Crystal & Symmetry & Theory & Formation energy [eV/atom] \\
\hline
TlTe2 & P-3m1 & r2SCAN+rVV10 & -0.01 \\
K2NbO3F & I4mm & DFT (PBEsol) & -2.63 \\
Pt2Bi3 & P63/mmc & r2SCAN+rVV10 & -0.20 \\
Ca2AlNbO6 & R-3 & r2SCAN meta-GGA & -3.28 \\
WO2F & P4/mmm & r2SCAN+rVV10 & -2.35 \\
Cs2TlI3 & P-3m1 & r2SCAN meta-GGA & -1.43 \\
SnF3 & R-3 & r2SCAN meta-GGA & -2.58 \\
TiNiSi-type LaPtSn & Pnma & r2SCAN meta-GGA & -1.15 \\